Computed values

compound, space group, case, functional, result
MoPt2-type VPt2, Immm, -2.25% biaxial strain in the (010) plane, r2SCAN meta-GGA, longest distance from V to its first shell of neighbours 2.759 Å; strain normal to the (010) plane 2.652 %
S4VY, "P-1, triclinic", at 2 GPa, HSE06+D3, longest distance from V to its first shell of neighbours 2.149 Å; change in volume -9.041 %
O8V2Zn3, "P-1, triclinic", at 5 GPa, r2SCAN meta-GGA, longest distance from V to its first shell of neighbours 1.737 Å; change in volume -6.650 %
VPd2, Immm, -, r2SCAN meta-GGA, longest distance from V to its first shell of neighbours 2.791 Å
VMo2TaS8, Pmm2, -, r2SCAN+D3(BJ), longest distance from V to its first shell of neighbours 2.375 Å
GaTaV, "Imma, orthorhombic", +1% isotropic strain within the (100) plane, r2SCAN meta-GGA, longest distance from V to its first shell of neighbours 2.546 Å; strain normal to the (100) plane -0.867 %
Si2V, "Fddd, orthorhombic", -, r2SCAN meta-GGA, longest distance from V to its first shell of neighbours 2.703 Å
P2V, "C2/m, monoclinic", +0.8% uniaxial strain parallel to [001], r2SCAN meta-GGA, longest distance from V to its first shell of neighbours 3.107 Å; mean transverse strain -0.149 %
paramontroseite O2V, -, +1% isotropic strain within the (001) plane, r2SCAN meta-GGA, longest distance from V to its first shell of neighbours 2.079 Å; strain normal to the (001) plane -0.817 %
GaV, "Cmcm, orthorhombic", -1.5% isotropic strain within the (001) plane, r2SCAN meta-GGA, longest distance from V to its first shell of neighbours 2.890 Å; strain normal to the (001) plane 1.504 %
B2CrV, "Amm2, orthorhombic", -, r2SCAN meta-GGA, longest distance from V to its first shell of neighbours 2.274 Å
B4V3, "Immm, orthorhombic", +2% uniaxial strain parallel to [100], r2SCAN meta-GGA, longest distance from V to its first shell of neighbours 2.340 Å; mean transverse strain -0.326 %
ReTi2V9, "Cmmm, orthorhombic", +3% isotropic strain within the (010) plane, r2SCAN meta-GGA, longest distance from V to its first shell of neighbours 3.281 Å; strain normal to the (010) plane -4.002 %
Nb2Ti6VZn3, "Cmmm, orthorhombic", -, r2SCAN meta-GGA, longest distance from V to its first shell of neighbours 3.195 Å
CrB-type BV, -, -, r2SCAN meta-GGA, longest distance from V to its first shell of neighbours 2.319 Å
Sc3VO4Br4, Fmm2, at 6 GPa, r2SCAN+D3(BJ), longest distance from V to its first shell of neighbours 2.115 Å; change in volume -10.47 %